[DFT (r2SCAN)] Mg₂ScCr₃Se₈ [R3̄m]: specific heat capacity at constant volume cV (T = 298 K) = 0.368 J/(g K)
[r²SCAN+U] Fr₂SrV₄O₁₂ [P4/mmm]: specific heat capacity at constant volume cV (T = 298 K) = 0.387 J/(g K)
[DFT (r2SCAN)] K2(OH)Br [P21/m]: specific heat capacity at constant volume cV (T = 298 K) = 0.599 J/(g K)
[DFT (r2SCAN)] Hf₂NiRuSb₂ [I4̄2d]: specific heat capacity at constant volume cV (T = 298 K) = 0.187 J/(g K)